Simulation summary

At the PBEsol on r2SCAN geometries level, dissolved Pt in TaC (space group Fm-3m) (rich limits set by the pure elements or spontaneous vacancies, ignoring other compounds) (remark: the same calculation in r2SCAN missed its lab check) shows an activation energy for C-vacancy-mediated diffusion at equilibrium under Ta-rich conditions, referenced to the most stable site of 3.23 eV and an equilibrium activation energy for diffusion by the C vacancy mechanism, relative to its most stable site (C-rich limit) of 3.79 eV.

At the optB86b-vdW on r2SCAN geometries level, Ru impurity in WC (space group P-6m2) (rich conditions defined by equilibrium with the elemental solids or by vacancy formation energies falling to zero, other intermetallic or compound phases disregarded) (remark: the same calculation in r2SCAN missed its lab check; this route is in doubt) shows an activation energy for C-vacancy-mediated diffusion at equilibrium under W-rich conditions, referenced to the most stable site of 10.48 eV and an equilibrium activation energy for diffusion by the C vacancy mechanism, relative to its most stable site (C-rich limit) of 11.96 eV.

At the r²SCAN level, Cu impurity in TiC (space group Fm-3m) (rich conditions defined by equilibrium with the elemental solids or by vacancy formation energies falling to zero, other intermetallic or compound phases disregarded) (remark: this method missed its lab check) shows an activation energy for C-vacancy-mediated diffusion at equilibrium under Ti-rich conditions, referenced to the most stable site of 2.61 eV and an equilibrium activation energy for diffusion by the C vacancy mechanism, relative to its most stable site (C-rich limit) of 3.41 eV.